First-principles data

formula & space group & theory & density of states at the Fermi level [per eV per atom] \\
\hline
hexagonal AuHf$_{3}$N$_{2}$ & #194 & r2SCAN & 0.55 \\